Calculated properties

When LaNbGe3 (P63/mmc) is calculated with DFT-PBEsol, the elastic stiffness coefficient c33 is 186.7 GPa, the elastic stiffness coefficient c44 is 68.21 GPa, the maximum zone-centre phonon frequency ω_max of the modelled cell is 275.7 cm⁻¹, the VRH Poisson's ratio is 0.238, the polycrystalline longitudinal sound velocity is 5.190 km/s and the v_t (polycrystal) is 3.043 km/s. We ran PBE+D3(BJ) on TaWS3Te (P3m1) and found that its elastic stiffness coefficient c33 is 77.47 GPa and its elastic stiffness coefficient c44 is 13.33 GPa. When Ta2VC3 (I4/mmm) is calculated with DFT-PBEsol, the elastic stiffness coefficient c33 is 666.8 GPa and the elastic stiffness coefficient c44 is 176.2 GPa. When RhPtPb4 intermetallic (I422) is calculated with DFT-PBE, the elastic stiffness coefficient c33 is 123.5 GPa, the elastic stiffness coefficient c44 is 15.43 GPa, the VRH Poisson's ratio is 0.363, the polycrystalline longitudinal sound velocity is 2.854 km/s, the v_t (polycrystal) is 1.322 km/s and the Θ_D (elastic) is 154.3 K. We ran DFT-PBEsol on hafnium zirconium nitride (HfZrN2) (P-6m2) and found that its elastic stiffness coefficient c33 is 564.7 GPa, its elastic stiffness coefficient c44 is 138.2 GPa, its VRH Poisson's ratio is 0.242, its polycrystalline longitudinal sound velocity is 6.867 km/s, its v_t (polycrystal) is 4.005 km/s and its Θ_D (elastic) is 584.8 K. We ran DFT-PBEsol on tantalum niobium nitride (TaNb4N5) (P-6m2) and found that its elastic stiffness coefficient c33 is 818.8 GPa, its elastic stiffness coefficient c44 is 238.1 GPa and its VRH Poisson's ratio is 0.224. We ran DFT-PBEsol on GaSbP6 (R3m) and found that its elastic stiffness coefficient c33 is 49.34 GPa, its elastic stiffness coefficient c44 is 29.90 GPa, its VRH Poisson's ratio is 0.259, its polycrystalline longitudinal sound velocity is 4.758 km/s, its v_t (polycrystal) is 2.712 km/s and its Θ_D (elastic) is 338.1 K. When Hg3Zn3STe5 (P3m1) is calculated with DFT-PBEsol, the elastic stiffness coefficient c33 is 90.53 GPa, the elastic stiffness coefficient c44 is 14.77 GPa and the VRH Poisson's ratio is 0.338. When Ga6P3As2Sb (P3m1) is calculated with DFT-PBE, the elastic stiffness coefficient c33 is 133.5 GPa, the elastic stiffness coefficient c44 is 36.51 GPa, the VRH Poisson's ratio is 0.238 and the H_V (empirical estimate) is 6.053 GPa. When barium strontium fluoride (BaSrF4) (R-3m) is calculated with DFT-PBEsol, the elastic stiffness coefficient c33 is 109.7 GPa and the elastic stiffness coefficient c44 is 32.82 GPa. When PbCdSeTe (R3m) is calculated with DFT-PBE, the elastic stiffness coefficient c33 is 68.22 GPa, the elastic stiffness coefficient c44 is 21.15 GPa, the VRH Poisson's ratio is 0.326, the polycrystalline longitudinal sound velocity is 3.114 km/s, the v_t (polycrystal) is 1.583 km/s and the Θ_D (elastic) is 171.4 K. We ran PBE+D3(BJ) on cadmium hafnium chloride (CdHfCl6) (R3) and found that its elastic stiffness coefficient c33 is 21.01 GPa, its elastic stiffness coefficient c44 is 4.80 GPa and its VRH Poisson's ratio is 0.282. When GeSb2Se4 (R3m) is calculated with DFT (LDA), the elastic stiffness coefficient c33 is 61.72 GPa, the elastic stiffness coefficient c44 is 40.76 GPa and the VRH Poisson's ratio is 0.232. When Al4GaB7N12 (P3m1) is calculated with DFT-PBEsol, the elastic stiffness coefficient c33 is 695.1 GPa, the elastic stiffness coefficient c44 is 139.4 GPa, the maximum zone-centre phonon frequency ω_max of the modelled cell is 1123 cm⁻¹, the mixing enthalpy with respect to P3m1 AlB2N3 and P3m1 AlGa2N3 is 57.53 meV/atom, the VRH Poisson's ratio is 0.241 and the H_V (empirical estimate) is 25.40 GPa. We ran PBE+D3(BJ) on BiSbSeTe2 (R3m) and found that its elastic stiffness coefficient c33 is 48.30 GPa, its elastic stiffness coefficient c44 is 31.91 GPa and its VRH Poisson's ratio is 0.240. We ran DFT-PBEsol on GaAlIn2O6 (R3) and found that its elastic stiffness coefficient c33 is 245.8 GPa, its elastic stiffness coefficient c44 is 77.06 GPa, its maximum zone-centre phonon frequency ω_max of the modelled cell is 652.3 cm⁻¹, its mixing enthalpy with respect to R3 GaAl3O6 and R3 GaIn3O6 is 21.57 meV/atom, its VRH Poisson's ratio is 0.291 and its polycrystalline longitudinal sound velocity is 6.688 km/s. When hexagonal tantalum heminitride (P-31m) is calculated with DFT-r2SCAN, the elastic stiffness coefficient c33 is 502.5 GPa, the elastic stiffness coefficient c44 is 172.4 GPa, the VRH Poisson's ratio is 0.277, the polycrystalline longitudinal sound velocity is 5.732 km/s, the v_t (polycrystal) is 3.184 km/s and the Θ_D (elastic) is 445.2 K. When Ta2N (phase not stated) is measured, the Debye temperature is 231 K. We ran DFT-PBEsol on CdZrN2 (R-3m) and found that its elastic stiffness coefficient c33 is 280.6 GPa, its elastic stiffness coefficient c44 is 24.77 GPa and its VRH Poisson's ratio is 0.347. When Rb2PdAgF6 (I4/mmm) is calculated with DFT-PBEsol, the elastic stiffness coefficient c33 is 97.28 GPa and the elastic stiffness coefficient c44 is 13.84 GPa. When Al3N2P (P3m1) is calculated with DFT-PBE, the elastic stiffness coefficient c33 is 303.7 GPa, the elastic stiffness coefficient c44 is 54.16 GPa, the VRH Poisson's ratio is 0.291 and the H_V (empirical estimate) is 9.125 GPa. We ran rev-vdW-DF2 on NbWS2Te2 (P-6m2) and found that its elastic stiffness coefficient c33 is 52.13 GPa, its elastic stiffness coefficient c44 is 15.10 GPa and its VRH Poisson's ratio is 0.353. When strontium nitride fluoride (Sr2NF) (R-3m) is calculated with DFT-PBE, the elastic stiffness coefficient c33 is 83.81 GPa, the elastic stiffness coefficient c44 is 23.54 GPa, the VRH Poisson's ratio is 0.252, the polycrystalline longitudinal sound velocity is 4.657 km/s, the v_t (polycrystal) is 2.680 km/s and the Θ_D (elastic) is 329.8 K. We ran DFT-PBE on MoSiC2 (P63mc) and found that its elastic stiffness coefficient c33 is 422.8 GPa, its elastic stiffness coefficient c44 is 54.81 GPa, its VRH Poisson's ratio is 0.322, its polycrystalline longitudinal sound velocity is 7.851 km/s, its v_t (polycrystal) is 4.025 km/s and its Θ_D (elastic) is 590.5 K. When ruthenium nickel silicide (RuNiSi4) (P4/mmm) is calculated with DFT-PBEsol, the elastic stiffness coefficient c33 is 224.5 GPa and the elastic stiffness coefficient c44 is 67.53 GPa. We ran DFT-PBEsol on NiCu2Al3 intermetallic (P-3m1) and found that its elastic stiffness coefficient c33 is 291.0 GPa and its elastic stiffness coefficient c44 is 53.11 GPa. We ran DFT-PBEsol on scandium titanium nitride (ScTi3N4) (R-3m) and found that its elastic stiffness coefficient c33 is 514.6 GPa and its elastic stiffness coefficient c44 is 212.6 GPa. When Co6MoSi6 (P6/mmm) is calculated with DFT-PBE, the elastic stiffness coefficient c33 is 507.8 GPa and the elastic stiffness coefficient c44 is 123.7 GPa. We ran GFN1-xTB (tight binding) on Si5C3Ge2 (R3m) (remark: doubtful: it relaxed to a cell whose proportions differ from the given one's by over 8%) and found that its elastic stiffness coefficient c33 is 295.6 GPa, its elastic stiffness coefficient c44 is 58.39 GPa, its VRH Poisson's ratio is 0.267 and its H_V (empirical estimate) is 10.36 GPa. We ran DFT-PBEsol on magnesium vanadium bromide (Mg2VBr6) (P-31m) and found that its elastic stiffness coefficient c33 is 68.41 GPa, its elastic stiffness coefficient c44 is 26.99 GPa, its maximum local spin moment is 2.585 μB and its VRH Poisson's ratio is 0.283. When yttrium scandium indium nitride (Y2ScInN4) (R3m) is calculated with DFT-PBEsol, the elastic stiffness coefficient c33 is 341.5 GPa and the elastic stiffness coefficient c44 is 97.18 GPa. When cadmium zinc tin oxide (CdZnSn2O6) (R3) is calculated with DFT-PBE, the elastic stiffness coefficient c33 is 157.7 GPa, the elastic stiffness coefficient c44 is 18.28 GPa, the VRH Poisson's ratio is 0.370, the polycrystalline longitudinal sound velocity is 5.085 km/s, the v_t (polycrystal) is 2.308 km/s and the Θ_D (elastic) is 332.2 K. We ran DFT (LDA) on CdSn2Cl6 (P-31m) and found that its elastic stiffness coefficient c33 is 50.62 GPa, its elastic stiffness coefficient c44 is 19.30 GPa, its VRH Poisson's ratio is 0.414, its polycrystalline longitudinal sound velocity is 3.947 km/s, its v_t (polycrystal) is 1.512 km/s and its Θ_D (elastic) is 172.5 K.